Task: estimate the PET-OMAD-S (machine-learned potential) result for SnSi2C3 (P3m1) (remark: doubtful: it includes the strain energy of another functional's geometry).
Answer: E_form 0.60 eV per atom

Task: estimate the rSCAN result for MgY2Ge2 (P4/mbm) (remark: doubtful: it includes the strain energy of another functional's geometry).
Answer: E_form -0.90 eV per atom

Q: What does DFT (r2SCAN) give for RuNbO4 (Cmmm) (remark: doubtful: it includes the strain energy of another functional's geometry)?
A: The E_form is -2.07 eV per atom.

Task: estimate the DFT (LDA) result for HfSiC2 (P-6m2).
Answer: E_form 0.44 eV per atom